Simulation summary

We ran transition-state theory on rev-vdW-DF2//r2SCAN+rVV10 on (cyclopentadienyl)tris(dimethylamido)hafnium adsorbed on a full inhibitor layer of bis(dimethylamino)dimethylsilane (bound by SiMe2(NMe2)2 + H* → SiC4H12N* + C2H7N; 1.7 per nm²), less one molecule per cell, on amorphous HfO2 with 6.7 OH per nm² (1.19 nm² cell) (remark: not checked against measurements; one patch of a glass that a learned potential made; with estimated vibrations) and found that its Arrhenius E_a for molecular desorption at 250 °C is 1.14 eV, its 150 °C rate constant for desorption as the intact molecule, as log10(k/s⁻¹) is 5.5, its 250 °C rate constant for desorption as the intact molecule, as log10(k/s⁻¹) is 8.2 and its 350 °C rate constant for desorption as the intact molecule, as log10(k/s⁻¹) is 9.9. We ran HISS on F on O's site in amorphous InGaZnO4 (cooled at 3 K/ps) (at an O site originally bonded to Ga at 1.87 Å, Zn at 2.06 Å, In at 2.12 Å) (remark: a learned potential made the glass; not checked against measurements; one site in one model; includes a lasting rearrangement of the glass) and found that its (+1/-1) thermodynamic transition level below the conduction band edge is -0.56 eV. We ran r2SCAN on a Zn atom (bonded to 4 O; 3.92 Å from the defect) at an O vacancy holding one H (charge +1; as H on metal; the missing O was bonded to 3 In and 1 Zn; nearest metals Zn at 1.7 Å, In at 2.2 Å, In at 2.5 Å, In at 2.6 Å and In at 3.4 Å) in amorphous In-Ga-Zn-O (In:Ga:Zn = 3:1:2) (remark: not checked against measurements; a learned potential made the glass; includes a lasting rearrangement of the glass; without the cell's charged background, about 0.2 eV higher per unit of positive charge; with the core hole its sign may differ) and found that its Zn 1s BE shift (initial state only) vs. mean Zn BE of the defect-free film is 0.20 eV and its Zn 1s binding energy shift in the initial-state approximation, relative to the same atom without the defect is 0.05 eV. We ran transition-state theory on rev-vdW-DF2//r2SCAN+rVV10 on the reaction [C8H17O3P]H* + RuO4 → [C8H17O3P]ORuO2(OH)* at a full inhibitor layer of octylphosphonic acid (bound by OctPO3H2 + OH* → PC8H18O3* + H2O; 4.1 per nm²), less one molecule per cell, on amorphous SiO2 film surface with an areal OH density of 4.1/nm² (in-plane cell area 1.45 nm², pressure of the gas 10 Pa) (remark: not checked against measurements; an unconfirmed saddle; one patch of a glass that a learned potential made; the reference layer relaxed to a lower form; the slab has a lower form; with estimated vibrations) and found that its log10 of the net rate per site in s⁻¹ at 150 °C, ignoring competing reactions is -8.2, its log10 of the net rate per site in s⁻¹ at 250 °C, ignoring competing reactions is -6.5 and its log10 of the net rate per site in s⁻¹ at 350 °C, ignoring competing reactions is -6.2.